Simulation summary

AuPrSb2 (001) in No. 129, a half-occupied layer of Sb termination above Pr / r2SCAN+rVV10 / work function φ 4.80 eV